{"compound": "single gas-phase pair of neutral Ti and As atoms", "system": "lowest electronic state found, relative to the separate atoms", "method": "scalar-relativistic r2SCAN", "remark": "not checked against measurements", "interaction energy at a separation of 0.25 Å [eV]": 7867.7, "interaction energy at a separation of 0.3 Å [eV]": 5113.3, "interaction energy at a separation of 0.35 Å [eV]": 3519.3, "interaction energy at a separation of 0.4 Å [eV]": 2507.2, "interaction energy at a separation of 0.45 Å [eV]": 1750.9, "interaction energy at a separation of 0.5 Å [eV]": 1247.6}
{"compound": "3-atom Co cluster on bare β-Si3N4(0001)", "system": "unreacted with the surface", "method": "r2SCAN+rVV10", "remark": "this method missed its lab check; a much lower form may have been missed; the surface is metastable, as it has a lower form", "energy of the heaped or upright form less the flat-lying form [eV]": 3.29}
{"compound": "Ru(dmbd)(CO)3 adsorbed on Ru(10-15)", "system": "dmbd: 2,3-dimethylbutadiene", "method": "RPBE//rev-vdW-DF2", "remark": "the same calculation in rev-vdW-DF2 missed its lab check on binding energies", "Gibbs adsorption energy within the harmonic approximation at 200 °C and 10 Pa [eV]": 0.23, "Gibbs adsorption energy within the harmonic approximation at 300 °C and 10 Pa [eV]": 0.58, "Gibbs adsorption energy within the harmonic approximation at 400 °C and 10 Pa [eV]": 0.92}
{"compound": "InGaZnO4 (amorphous)", "system": "O atom (bonded to 4 Zn; 3.76 Å from the defect) at interstitial H (charge +1; as a hydroxyl; nearest metals Zn at 2.4 Å, In at 2.7 Å, In at 2.9 Å, Zn at 2.9 Å and In at 2.9 Å)", "method": "r2SCAN", "remark": "such values missed their lab check; a learned potential made the glass; includes a lasting rearrangement of the glass", "oxygen-17 quadrupolar coupling C_Q [MHz]": 5.00, "quadrupolar asymmetry parameter η_Q": 0.15}
{"compound": "gas-phase reaction Hf(NMe2)4(AsH3) → Hf(NMe2)4 + AsH3", "method": "ωB97M(2)//PBE0-D3(BJ)", "remark": "not checked against measurements; a ligand is only loosely held", "BDE at 298 K [kJ/mol]": 13.4}
{"compound": "magnesium and hafnium co-doped zinc blende GaN, 8.33 at.% Mg and 8.33 at.% Hf on the cation sublattice", "system": "stress-free, one quasi-random Ga40Mg4Hf4N48 cell", "method": "PBEsol", "remark": "not checked against measurements", "relative energy with respect to the wurtzite phase [meV per formula unit]": 15.1}
{"compound": "a free-standing (110) film of 16 cation layers cut from monoclinic (P21/c) Hf0.5Zr0.5O2", "system": "Hf and Zr in alternate planes, bare", "method": "r2SCAN+rVV10", "remark": "not checked against measurements", "vertical distance from cation layer 7 to cation layer 8, counted from the face where the vacuum level is higher [angstrom]": 1.509, "vertical distance from cation layer 8 to cation layer 9, counted from the face where the vacuum level is higher [angstrom]": 2.113, "vertical distance from cation layer 9 to cation layer 10, counted from the face where the vacuum level is higher [angstrom]": 1.509, "vertical distance from cation layer 10 to cation layer 11, counted from the face where the vacuum level is higher [angstrom]": 2.117, "vertical distance from cation layer 11 to cation layer 12, counted from the face where the vacuum level is higher [angstrom]": 1.499, "vertical distance from cation layer 12 to cation layer 13, counted from the face where the vacuum level is higher [angstrom]": 2.143}
{"compound": "H/Si0.5Ge0.5(100)-(2×1) with two H per dimer, one on each atom", "system": "surface Si atom (bonded to H, Si and Ge, and to Cl of the adsorbate; level with the adsorbate-free surface's top heavy atom) beside reacted Cl2 (split into Cl (on Ge) and Cl (on Si)), coverage 0.82 per nm²", "method": "PBEsol ΔSCF on r2SCAN+rVV10 geometries", "remark": "one random arrangement of the alloy; other products may be lower", "BE(Si 2p3/2) relative to E_vac of the surface prior to adsorption (single-line experimental calibration) [eV]": 104.90, "Si 2p3/2 relative binding energy (substrate line set to zero) [eV]": 0.82}
{"compound": "C2 adsorbed on Mo/N-terminated β-Mo2N(001)", "method": "rev-vdW-DF2", "remark": "this method missed its lab check", "formation energy (reference species: CH4(g), H2(g)) [eV]": 2.65}
{"compound": "Al2O3 on (0001)-oriented Al0.25Ga0.75N", "system": "O atom (bonded to 3 Al at 1.78 to 2.00 Å; 6.4 Å from the defect's centre; 5.0 Å into the amorphous Al2O3 from the interface at the Ga face (0001) of Al0.25Ga0.75N) at an O vacancy (charge 0; 3.2 Å into the amorphous Al2O3 from the interface at the N face (000-1) of Al0.25Ga0.75N) in a stack", "method": "HSE06", "remark": "one small model of the interface; the glass has partly ordered", "IAO-derived net atomic charge q(O) in the ground state [e]": -0.90}
{"compound": "amorphous In-Ga-Zn oxide (In:Ga:Zn = 1:1:2)", "system": "O atom (bonded to 3 In; 3.54 Å from the defect) at an O vacancy holding one H (charge -1; as H on metal; the missing O was bonded to 3 In and 1 Zn; nearest metals Zn at 1.9 Å, In at 2.2 Å, In at 2.6 Å, In at 3.1 Å and Zn at 3.7 Å)", "method": "r2SCAN", "remark": "not checked against measurements; a learned potential made the glass; metals trap two of the electrons, and in HSE06 such forms are almost never as stable as charge +1; includes a lasting rearrangement of the glass; without the cell's charged background, about 0.2 eV higher per unit of positive charge; with the core hole its sign may differ", "initial-state O 1s core-level binding energy shift relative to the O average in the defect-free film [eV]": -0.35, "initial-state chemical shift of the O 1s XPS binding energy from the same atom's defect-free value [eV]": -0.08}
{"compound": "Ge(100)-(2×1), with one OH and one H on each dimer, and every OH on the same side of the row", "system": "Si atom (in C3H9Si; bonded to 3 C, and to O of the surface) of the adsorbed product of the step O-H* + SiMe3(NMe2) → O-SiMe3* + HNMe2, coverage 0.78 per nm²", "method": "r2SCAN ΔSCF on r2SCAN+rVV10 geometries", "remark": "its lab check passed, but had no case like this; the product may have lower forms", "BE(Si 2p3/2) relative to E_vac of the surface prior to adsorption (single-line experimental calibration) [eV]": 105.14}